Calculated properties

According to GGA-PBE, a sheet of GaAgSSe (fixed InGaSSe cell) has a lowest optical phonon at the zone centre (negative if imaginary) of 21.52 cm⁻¹.